Computed values

We ran DFT-HSE06 on interstitial Zr in diamond cubic Si [Fd-3m] (charge +2, spin 1, about C3v symmetry, nucleus: Si with 4 Si at 2.32 to 2.46 Å and 1 Zr at 2.57 Å, 2.57 Å from the atom with the most spin) (remark: the isotropic part lacks core polarization) and found that its principal ²⁹Si hyperfine value (smallest in size) is 3.74 MHz, its principal ²⁹Si hyperfine value (middle in size) is 3.74 MHz and its principal ²⁹Si hyperfine value (largest in size) is 6.96 MHz.